## In2Sb2S3Te3 [P2/m, no. 10]
TM results
density of states within about 0.2 eV of the Fermi level: 0.222 states/eV per atom

## Au7Li [I4/mmm, no. 139], at the lattice parameters of Au7Cu
HISS results
remark: doubtful
density of states within about 0.2 eV of the Fermi level: 0.226 states/eV per atom

## Ru6CoNi3 [P4mm, no. 99], -3.6% (001) biaxial strain
vdW-DF-cx results
density of states within about 0.2 eV of the Fermi level: 1.329 states/eV per atom
spin polarisation near the Fermi level: -1.77 %

## Hf4N [Cmce]
AM05 results
density of states within about 0.2 eV of the Fermi level: 0.576 states/eV per atom